Within PBEsol, HfNb in P21/m is found to have an average volume per atom of 19.4 Å3/atom. tetragonal Ti4NiCu3 in P4mm, No. 99 was studied in r2SCAN (remark: without LO-TO splitting), where its highest-frequency Γ mode without LO–TO splitting equals 311 cm-1. Within HISS+SOC, tetragonal Ta2W2Re in I4mm, No. 107 is found to have a theoretical band-gap energy of 0.00 eV. Ca2MgSbAs in Cmc21 was studied in PBEsol, where its compression modulus equals 43 GPa. W2IrRh in P4/mmm was studied in BEEF-vdW, where its E_form equals -0.20 eV/atom. Within LDA, rhombohedral Y2CBr2 in R-3m, No. 166 (+3.6% shear strain between [11-20] and [0001]) is found to have an E_strain of 0.990 meV atom⁻¹ and a τ_shear of 0.389 GPa. tetragonal Mg3Au4Zn in P4/mmm, No. 123 was studied in PBEsol+D3(BJ), where its density of states N(E) averaged over approximately EF ± 0.2 eV equals 0.276 states/eV per atom. Within HSE06, monoclinic ZnCdTe2 in Cm, No. 8 is found to have a ρ_calc of 5.612 g/cm³, a mean NN distance of 2.707 Å, a lattice parameter a of 14.87 Å, a b of 4.478 Å, a unit cell dimension c of 7.808 Å and a lattice parameter β (conventional cell) of 99.79 deg. trigonal ZrSeTe in P-3m1, No. 164 was studied in r2SCAN+rVV10 (remark: without LO-TO splitting), where its highest-frequency Γ mode without LO–TO splitting equals 245 cm-1. Within HSE06, Ru2GeSi in Fm-3m is found to have a density of states N(E) averaged over approximately EF ± 0.2 eV of 0.119 states/eV per atom. Within r2SCAN, hexagonal NbNi2 in P6/mmm, No. 191 is found to have a density of states N(E) averaged over approximately EF ± 0.2 eV of 1.355 states/eV per atom and an average Fermi velocity of 3.226 10⁵ m/s. monoclinic Ag2VPO6 in C2/m, No. 12 (+2% biaxial strain in the (010) plane) was studied in r2SCAN, where its theoretical band-gap energy equals 2.12 eV. Within r2SCAN+D3(BJ), monoclinic Ga2BiSbSe4Te2 in Cm, No. 8 (remark: without LO-TO splitting) is found to have a highest-frequency Γ mode without LO–TO splitting of 216 cm-1. monoclinic Sr6Ir3ZnCd2 in Cm, No. 8 was studied in r2SCAN, where its density of states N(E) averaged over approximately EF ± 0.4 eV equals 0.581 states/eV per atom, its GH equals 8.03 GPa, its polycrystalline Young's modulus (Hill) equals 21.70 GPa, its maximum zone-centre phonon frequency ω_max of the modelled cell equals 216.0 cm-1, its E_mix (ref. Sr2IrZn and Sr2IrCd, both R3m) equals -2.226 meV atom⁻¹ and its ν (Hill average) equals 0.352. Within PBEsol, RbCrTeS in Cm is found to have an average volume per atom of 25.4 Å3/atom. orthorhombic PdAu5 in Cmmm, No. 65 was studied in r2SCAN, where its average volume per atom equals 17.1 Å3/atom.